First-principles data

## the reaction cyclo[C(CH)CHCHCHCHCH]* + O* → cyclo[C(C)CHCHCHCHCH]* + OH* on Mo(110)
RPBE//rev-vdW-DF2 results
activation barrier from the separately adsorbed reactants: 1.35 eV

## step in which adsorbed CCH$_{2}$OH and adsorbed O react to give adsorbed CCHOH and adsorbed OH on Ru(0001)
r2SCAN+rVV10//rev-vdW-DF2 results
remark: the same calculation in rev-vdW-DF2 missed its lab check
activation barrier from the separately adsorbed reactants: 1.56 eV

## hfac* + HCOOH* → Hhfac* + HCOO* on Rh(111), Hhfac: hexafluoroacetylacetone (enol), hfac: hexafluoroacetylacetonate
optB88-vdW//rev-vdW-DF2 results
remark: the same calculation in rev-vdW-DF2 missed its lab check; a lower minimum lies just before the saddle; the top lies below the separated reactants or products
activation barrier from the separately adsorbed reactants: -0.06 eV

## reaction (MeCp)* + O* → cyclo[C(CH2)CHCHCHCH]* + OH* on Ir(211)
optB88-vdW//rev-vdW-DF2 results
remark: the same calculation in rev-vdW-DF2 missed its lab check
activation barrier from the separately adsorbed reactants: 1.48 eV